DFT results

Compound & System & Method & Remark & Result \\
\hline
Mo thermal ALD on a substrate of Mo(110) (pulse sequence: Mo((CH$_{3}$)$_{3}$CN)2Cl$_{2}$, CH$_{3}$CH$_{2}$OH) & doses: 10 Pa for 2 s then 100 Pa for 10 s, with 5 s purges & a mean-field microkinetic model on RPBE//rev-vdW-DF2 (worse than guessing on published processes) & this model missed its lab check; the model has no sink for the precursor's carbon, so any that stays limits growth; no growth of Mo, with solid Mo2C favoured; that may be false, as this functional puts deposition too far uphill & net Mo loading per cycle at T = 300 °C 0.00 atoms/nm² \\
thermal ALD of Mo3Si on Si-terminated Mo3Si(110) from Mo(N(CH3)2)4, then SiH2Cl2 & doses: 10 Pa for 2 s then 100 Pa for 10 s, with 5 s purges & a mean-field microkinetic model on RPBE//rev-vdW-DF2 (worse than guessing on published processes) & this model missed its lab check; growth from the precursor alone may be false; the model has no sink for the precursor's carbon, so any that stays limits growth; some by-products' volatility is assumed; saturation is unsure, as dense layers rebuild the surface; no growth of Mo3Si; that may be false, as this functional puts deposition too far uphill & net Mo loading per cycle at T = 100 °C 0.00 atoms/nm²; net Si loading per cycle at T = 100 °C 0.00 atoms/nm²; net Mo loading per cycle at T = 200 °C 0.00 atoms/nm²; net Si loading per cycle at T = 200 °C 0.00 atoms/nm²; net Mo loading per cycle at T = 300 °C 0.00 atoms/nm²; net Si loading per cycle at T = 300 °C 0.00 atoms/nm² \\
thermal ALD of MoSi2 on Si-terminated tetragonal MoSi2(112) from Mo((CH3)3CN)2(N(CH3)2)2, then Si2H6 & doses: 10 Pa for 2 s then 100 Pa for 10 s, with 5 s purges & a mean-field microkinetic model on RPBE//rev-vdW-DF2 (worse than guessing on published processes) & this model missed its lab check; growth from the precursor alone may be false; the model has no sink for the precursor's carbon, so any that stays limits growth; saturation is unsure, as dense layers rebuild the surface; no growth of MoSi2; that may be false, as this functional puts deposition too far uphill & net Mo loading per cycle at T = 100 °C 0.00 atoms/nm²; net Si loading per cycle at T = 100 °C 0.00 atoms/nm²; net Mo loading per cycle at T = 200 °C 0.00 atoms/nm²; net Si loading per cycle at T = 200 °C 0.00 atoms/nm²; net Mo loading per cycle at T = 300 °C 0.00 atoms/nm²; net Si loading per cycle at T = 300 °C 0.00 atoms/nm² \\